DFT (PBEsol) predicts that zinc blende SnC (F-43m) has a lattice parameter along the a axis of 5.032 angstrom, a density ρ of 6.813 g cm⁻³, a mean NN distance of 2.179 angstrom, a shortest bond length from C to its first coordination sphere of 2.179 angstrom and a maximum first-shell C–neighbour separation r_max of 2.179 angstrom.
DFT (PBE) gives Si2CGe (Cm) (uniaxial [100] strain of +3%, laterally clamped) a density of electronic states g(E) within roughly 0.4 eV on either side of the Fermi level of 0.197 states/eV per atom, an E(ε) − E(0) of 8.515 meV atom⁻¹ and a σ_uniaxial (tensile > 0) of 6.017 GPa.
In experiments on WS2 (C7, P63/mmc), the formation enthalpy is -259.4 kJ/mol (298.15 K). DFT (PBEsol) predicts that WS2 (P42/mnm) has a heat of formation of -0.5 eV atom⁻¹.
SCAN gives ordered W0.5Mo0.5N (P63/mmc) (remark: doubtful: it includes the strain energy of another functional's geometry) a total energy with respect to the P3m1 configuration with 12% unlike-atom pairs of -50.44 meV atom⁻¹.